Calculations on the surface reaction CH2CC_ads → CHCC_ads + H_ads on Ti5Si3(0001), Si/Ti termination with optB88-vdW//rev-vdW-DF2 (remark: not checked against measurements; the program warned about an electronic state) yield a reaction energy (each species adsorbed separately) of -1.12 eV.
With rev-vdW-DF2 on r2SCAN+rVV10 geometries, we obtain for the reaction Ti-O + NH3 → Ti-NH2 + H-O of one molecule with one Ti-O bond in amorphous SrTiO3 (at one 1.83 Å bond picked as typical, with the attacked Ti bonded to 5 O, and the leaving O to 2 Ti and 2 Sr at angles of 90°, 94° and 129° to the bond) (remark: the same calculation in r2SCAN+rVV10 missed its lab check on reaction energies; a learned potential made the glass; other bonds change too; the search is unsure in glasses with a metal; the attacked bond doesn't fully break) a reaction energy (from the free gas and the empty glass, negative if favourable) of 1.22 eV.
Calculations on the ligand transfer F* + Ga(CH3)3 → CH3* + GaF(CH3)2, which hands CH3 to a top Li atom (originally bonded to 5 F) on LiF(100) surface (1.18 nm² cell) with rev-vdW-DF2//r2SCAN+rVV10 (remark: not checked against measurements; the ligand ends on another atom) yield a reaction energy (from the separated reactants to the separated products) of 2.22 eV.
With optB88-vdW//rev-vdW-DF2, we obtain for O3* → O2* + O* on Ir(211) with 9.1 × 10¹⁴ O atoms/cm² present beforehand (1.09 nm² cell) (remark: not checked against measurements; the layer rearranges into a higher form than its reference, and a lower one may exist; an adsorbed state may be short-lived; it may split as it lands; the layer has a lower arrangement that the search missed; the search may have missed a lower arrangement of the layer) a reaction energy (each species adsorbed separately) of -2.42 eV.